Q: What does HISS give for a missing O atom near the SiO$_{2}$-on-Si$_{3}$N$_{4}$ interface (4.0 Å into the amorphous SiO2 from interface 1, at a site bonded to 2 Si) (remark: one site in one model; shallow levels aren't counted)?
A: The stable charge across the gap of amorphous Si3N4 is 0.00 e.